First-principles data

crystal & symmetry & system & method & result \\
\hline
IrSi & #62 & migration of the manganese interstitial, cell setting with b < a < c & r²SCAN & q$_{Bader}$(Mn) at the transition state 0.84 e; local magnetic moment on Mn in the transition state 3.78 Bohr magnetons; V$_{rel}$ (saddle point) 16.7 Å³; minimum Mn-Si distance at the transition state 2.33 Å; minimum Mn-Ir distance at the transition state 2.44 Å \\
PtAl$_2$ & #225 & manganese replacing aluminum ($\mathrm{Mn_{Al}}$) & r²SCAN & Bader charge on Mn 0.86 e; μ(Mn) 4.00 Bohr magnetons; Ω$_{rel}$ 1.4 Å³; nearest Mn–Pt separation 2.59 Å; nearest Mn–Al separation 2.96 Å \\
ZrSi$_2$ & #63 & migration of the manganese interstitial, c < a < b setting & r²SCAN & q$_{Bader}$(Mn) at the transition state 0.11 e; local magnetic moment on Mn in the transition state 3.06 Bohr magnetons; V$_{rel}$ (saddle point) 16.1 Å³; minimum Mn-Si distance at the transition state 2.32 Å; minimum Mn-Zr distance at the transition state 2.68 Å \\
Mo$_3$Al & #223 & vacancy-mediated migration of manganese, on the Mo sublattice, in a pair with one Mo vacancy & r²SCAN & manganese Bader net charge in the minimum-energy state 0.20 e; magnetic moment of Mn in the lowest-energy state 3.46 Bohr magnetons; relaxation volume in the lowest-energy state -4.3 Å³; minimum Mn-Mo distance in the ground state 2.59 Å; minimum Mn-Al distance in the ground state 2.67 Å \\